First-principles data

| compound | case | theory | remark | lattice thermal conductivity κL at 300 K including only the force-constant perturbation of the defect [W m-1 K-1] |
|---|---|---|---|---|
| 4H-SiC | Br on the C site, 4H structure, h site of the C sublattice, defect charge +3, 1 × 10^20 defects per cm³, scattering by free carriers omitted, mean over directions | r2SCAN + T-matrix and Boltzmann transport | this method missed its lab check on dopants that give free carriers; the defect's scattering is probably a little low | 268 |